Simulation summary

We ran AM05 on AgCuF₆ [R-3] (-1.2% biaxial strain in the (11-20) plane) (remark: doubtful: a missing or small moment may come from starting with too little spin, or none) and found that its largest spin moment on one atom is 0.000 μB.

We ran HSE on 2H-VTe2 [P63/mmc] and found that its largest spin moment on one atom is 1.493 μB.

We ran HSE12 on Ba₂SrMn₂O₈ [R-3m] (-0.75% biaxial strain in the (0001) plane) and found that its largest spin moment on one atom is 1.662 μB, its energy relative to the unstrained cell is 0.717 meV/atom and its mean in-plane stress, positive in tension is -1.033 GPa.

We ran DFT-LDA on orthorhombic CuGeO₃ (+1% biaxial strain in the (001) plane) (remark: not the ground state) and found that its largest spin moment on one atom is 0.000 μB.